## manganese aluminum oxide spinel (space group Fd-3m, no. 227), point defect V_Mn⁰, 56-atom cell, from the pure elements
LAK results
remark: doubtful: it includes the strain energy of another functional's geometry
ΔEf: 5.51 eV

## Sb2S3 (antimony(III) sulfide) (space group R-3m, no. 166), 2D sheet, 1 layer
optB88-vdW results
cleavage energy Ecl: 0.41 J m-2

## Al2CuIr(10-10) surface (space group P63mc, no. 186), 10.8 Å film
PBE results
workfunction: 4.17 eV

## Cd2MgO3(11-20) surface (space group P3m1, no. 156), 3.4 Å film
HSE06@PBE results
calculated electronic band gap: 3.13 eV

## Mn3Ir, (0001) film, about 8 Å thick
PBEsol results
DOS near EF (about ±0.2 eV): 1.203 states/eV per atom

## C3Ta2Zr (space group P-3m1, no. 164), point defect V_Zr⁰, 24-atom cell, from the pure elements
r²SCAN results
ΔEf: 5.93 eV

## fcc Ir (space group Fm-3m), neutral Ir vacancy, 36-atom cell, from the pure elements
LDA results
remark: doubtful: it includes the strain energy of another functional's geometry
ΔEf: 2.78 eV
experimental value: Ir (Fm-3m): vacancy formation energy = 1.97 eV

## tetragonal bismuthyl iodide (space group P4/nmm, no. 129)
LDA results
remark: doubtful
hole effective mass (harmonic mean over directions): 0.610 m₀

## zinc-blende cadmium(II) sulfide(110) surface, 4.2 Å film
PW91 results
valence band maximum below the vacuum level: 6.05 eV
experimental value: CdS (phase not stated): ionisation energy = 6.7 eV (single crystal, (110) face, 1x1 surface)

## Se7TeTi2Zr2, 2D sheet
HSE03 results
remark: doubtful: it includes the strain energy of another functional's geometry
mixing energy relative to isostructural ZrTiSe4 and ZrTiTe4 sheets: -3.366 meV per atom

## ordered Mg0.6Zn0.4O(110) surface (space group I4/mmm, no. 139), 6.4 Å film
PBEsol results
specific surface energy: 0.90 J m-2

## Zr2Si (dizirconium silicide) (space group I4/mcm, no. 140), (101) surface plane, 8.2 Å film
PBEsol results
DOS near EF (about ±0.2 eV): 0.883 states/eV per atom